First-principles data

reactant complex of the gas-phase abstraction Cu(iPr-amd) + Cl → Cu(CH3CH(CH3)NC(CH3)NC(CH3)CH3) + HCl, doublet; iPr-amd: N,N'-diisopropylacetamidinate; r²SCAN-D4//ωB97X-D3(BJ) (remark: not checked against measurements); 298 K enthalpy referenced to the isolated reactants: -379.7 kJ mol⁻¹
m-HfO2(-111) fluorinated to 18.3 F per nm², reaction Hf* + F* + NH3(g) → Hf(NH2)* + HF(g) at a top Hf atom (originally bonded to already come out onto the surface, 6.3 Å from its site, and has 6 F), in a rebuilt form of the surface, 1.31 nm² cell; ωB97M-V//r²SCAN+rVV10 (remark: not checked against measurements; the surface has many rebuilt forms, and lower ones may exist; the surface is metastable, as it has a lower form); ΔE_rxn for the ligand-uptake step: 0.84 eV
tetragonal (P42/nmc) HfO2 with Sn on 6.25% of the cation sites and uncompensated vacancies on 3.12% of the O sites, stress-free, one quasi-random Hf30Sn2O62 cell; r²SCAN+rVV10 (remark: not checked against measurements; the tetragonal cell is distorted, and is tetragonal only on average; the cell is held, and may deform if free); orientationally averaged ε∞: 4.90
reaction AlH2(Cp)* → AlH(Cp)* + H* on Al-terminated γ-TiAl(110); RPBE//rev-vdW-DF2 (remark: a bond is so stretched that an adsorbate may be little more than its pieces; the saddle has no imaginary mode on a rigid slab; the path may not begin at the reactant's pose); transition-state energy relative to the adsorbed reactant: 0.23 eV
SiO2 on Si0.5Ge0.5(001) strained to Si, O atom (bonded to 2 Si at 1.57 to 1.75 Å with an angle of 136°; 2.3 Å from the defect's centre; 3.1 Å into the amorphous SiO2 from the interface) at interstitial H (charge -1; 4.5 Å into the amorphous SiO2 from the interface) in a stack; r²SCAN ΔSCF on HSE06 geometries (remark: atoms' shifts narrowly missed their lab check; one small model of the interface; the alloy is an ordered stand-in); O 1s binding energy shift relative to the average inside the defect-free amorphous SiO2: -2.67 eV
an adlayer of Cp on Ni(111), 1.32 nm² cell; r²SCAN+rVV10//rev-vdW-DF2 (remark: not checked against measurements; at best metastable in rev-vdW-DF2; its magnetic state may differ from rev-vdW-DF2's); mean formation energy per adsorbate at 3.8 per nm², against CH4(g) and H2(g): 5.58 eV
amorphous Si3N4 surface with 4.3 NH2 nm⁻² and 4.3 NH nm⁻², reaction N-H* + MoCl5 → N-MoCl4* + HCl at a full inhibitor layer of acetic acid (bound by AcOH + NH2* → C2H3O2* + NH3; 4.3 per nm²), 1.16 nm² cell; optB88-vdW//r²SCAN+rVV10 (remark: not checked against measurements; a higher saddle may lie on the way; from a constrained structure, not a true saddle; its edge-sharing tetrahedra may be unusually reactive; one patch of a glass that a learned potential made; the slab has a lower form); ΔETS (vs. separated reactants): -0.45 eV; activation energy Ea referenced to the adsorbed state: 0.45 eV; change in transition-state energy due to the inhibitor (inhibited − uninhibited, most favorable site on each): 0.57 eV
gas-phase reaction ReBr2 → ReBr + Br; a collision-limit estimate on PBE0-D3(BJ) (remark: not checked against measurements; a ground state's spin is unsure); maximum possible log10 k∞ at 200 °C, k∞ in s⁻¹: -30.0; maximum possible log10 k∞ at 300 °C, k∞ in s⁻¹: -21.9; maximum possible log10 k∞ at 400 °C, k∞ in s⁻¹: -16.2
gaseous P(NH2), name: amidophosphorus; ωB97M-V//ωB97X-D3(BJ) (remark: a ground state's spin is unsure); energy change on structural relaxation of the cation after vertical ionization: -0.30 eV; anion relaxation energy (E_relaxed − E_neutral geometry): -0.04 eV
O2* → 2 O* on EtCp-precovered Ir(111) (1.2 EtCp/nm²), 1.61 nm² cell; RPBE//rev-vdW-DF2; transition-state energy relative to the adsorbed reactant: 0.21 eV; reverse activation energy relative to the separately adsorbed products: 2.22 eV
aqueous reaction H3FO6Si4 (SMILES F[Si]12O[SiH]3O[SiH](O[SiH](O3)O1)O2) + H3PO4 → H6FO10PSi4 (SMILES O=P(O)(O)O[Si]1(F)O[SiH]2O[SiH](O)O[SiH](O2)O1), undissociated molecules at 1 mol/L in pure water, no explicit solvent; PBE0-D3(BJ)/SMD//B3LYP-D4 (remark: checked against only a few measurements); ΔrG(25 °C): -57.7 kJ mol⁻¹
CH2CHCCH2O(ads) on Ru(10-15); rev-vdW-DF2; shortest C–Ru bond length between adsorbate and surface: 2.10 Å; shortest O–Ru bond length between adsorbate and surface: 2.06 Å; d_max(C-C) within the adsorbate: 1.51 Å; length of the C–O bond in the adsorbed state: 1.43 Å
OH-terminated amorphous Ta2O5 (4.7 OH nm⁻²), RuO4 adsorbed, 1.27 nm² cell, gas at 10 Pa; transition-state theory on r²SCAN+rVV10 (remark: not checked against measurements; one patch of a glass that a learned potential made; the slab has a lower form); log10 of the equilibrium fractional coverage by the intact molecule at 250 °C, ignoring reactions: -5.2
single As_Si defect 1.4 Å beneath the Si-terminated NiSi2(111) surface; BEEF-vdW on rescaled rev-vdW-DF2 geometries (remark: the same calculation in rev-vdW-DF2 missed its lab check on pure metals); substitution energy of As for Si (As referenced to gas-phase AsH3 minus 3/2 H2, Si to solid Si): 0.31 eV; segregation energy relative to the equivalent site 4.6 Å below the surface (negative if this site is favored): 0.19 eV
the gas-phase reaction RuO4 + Si(OH)2(OSiH3)2 → RuO3(OSi(OH)(OSiH3)2)(OH), second reactant: a molecular model of a geminal silanol; surface modeled: silica; transition-state theory with Eckart tunneling on ωB97M-V//ωB97X-D3(BJ) (remark: not checked against measurements); log10(k∞/k_coll) at 100 °C: -21.9; log10(k∞/k_coll) at 200 °C: -18.5; log10(k∞/k_coll) at 300 °C: -16.3; log10(k∞/k_coll) at 400 °C: -14.7
the gas-phase dissociative electron attachment e⁻ + ZrCl4(OMe2) → ZrCl4⁻ + Me2O; PBE0-D3(BJ)//ωB97X-D3(BJ) (remark: not checked against measurements); thermochemical threshold at 0 K: -0.90 eV